PBEsol gives a neutral Pd-on-In antisite (next to 6 In, 6 Pd and 1 Pt) in PtPd3In4 (space group R3) (32-atom cell, from the pure elements) (remark: doubtful) a defect formation enthalpy ΔHf of 1.30 eV.

SevenNet-l3i5 (machine-learned potential) predicts that the neutral O self-interstitial (O_i) in rhombohedral Gd6BiO12 (space group #148) (38-atom cell, chemical potentials of the pure elements) has a defect formation enthalpy ΔHf of 0.94 eV.

PET-MAD-S 1.6+D3(BJ) (machine-learned potential) gives the neutral S self-interstitial (S_i) in trigonal ZrSn3S7Se (space group #156) (36-atom cell, chemical potentials of the pure elements) a defect formation enthalpy ΔHf of 1.25 eV.

PBEsol gives the neutral S vacancy (V_S) (site 2 of 2) in monoclinic La4PtSeS2 (space group #10) (32-atom cell, chemical potentials of the pure elements) a defect formation enthalpy ΔHf of 4.92 eV.

PBEsol gives the neutral Te vacancy (V_Te) (site 3 of 3) in orthorhombic MgHg3Te4 (space group #31) (32-atom cell, chemical potentials of the pure elements) a defect formation enthalpy ΔHf of 1.54 eV.

r²SCAN gives the neutral Ga vacancy (V_Ga) (4-fold site) in rhombohedral Ba6Ga5O (space group #167) (24-atom cell, chemical potentials of the pure elements) a defect formation enthalpy ΔHf of 1.94 eV.

HSE06+D3(BJ) gives a neutral Ta-on-Hf antisite (Ta_Hf) (next to 6 Te) in trigonal Hf2TaSe3Te3 (space group #156) (36-atom cell, chemical potentials of the pure elements) (remark: doubtful: it includes the strain energy of another functional's geometry) a defect formation enthalpy ΔHf of 1.78 eV.

r²SCAN predicts that a neutral As-on-In antisite (As_In) (site 1 of 4) in rhombohedral In8As7Sb (space group #146) (32-atom cell, chemical potentials of the pure elements) has a defect formation enthalpy ΔHf of 1.28 eV.

LDA predicts that a neutral Ni-on-Sc antisite (Ni_Sc) in tetragonal ScNi2P2 (space group #139) (25-atom cell, chemical potentials of the pure elements) (remark: doubtful: it includes the strain energy of another functional's geometry) has a defect formation enthalpy ΔHf of 3.57 eV.

r²SCAN+rVV10 gives a neutral As-on-Ni antisite (As_Ni) in tetragonal Nb4NiAs (space group #124) (24-atom cell, chemical potentials of the pure elements) a defect formation enthalpy ΔHf of -1.33 eV.

PBEsol predicts that the neutral Sb vacancy (V_Sb) in hexagonal Ba2Mg2Sb2O (space group #194) (42-atom cell, chemical potentials of the pure elements) has a defect formation enthalpy ΔHf of 3.22 eV.

r²SCAN gives the neutral Au vacancy (V_Au) in orthorhombic BaLaAuTe3 (space group #63) (36-atom cell, chemical potentials of the pure elements) a defect formation enthalpy ΔHf of 0.84 eV.

r²SCAN gives the neutral In vacancy (V_In) (site 1 of 4) in orthorhombic RhIn5 (space group #51) (supercell of 24 atoms, under rhodium-rich conditions) a defect formation enthalpy ΔHf of 0.78 eV.

r²SCAN predicts that the neutral Pt vacancy (V_Pt) (4-fold site) in tetragonal Ca2Pt3AgGe4 (space group #115) (30-atom cell, chemical potentials of the pure elements) has a defect formation enthalpy ΔHf of 1.84 eV.

PET-MAD-S 1.6 (machine-learned potential) predicts that the neutral Hf vacancy (V_Hf) in hexagonal Hf3Ti2Pt3 (space group #193) (32-atom cell, chemical potentials of the pure elements) has a defect formation enthalpy ΔHf of 3.55 eV.

r²SCAN predicts that the neutral Se vacancy (V_Se) (next to 1 Cu, 2 Sc and 1 Zr) in orthorhombic ScCuZrSe4 (space group #74) (28-atom cell, chemical potentials of the pure elements) (remark: doubtful) has a defect formation enthalpy ΔHf of 3.70 eV.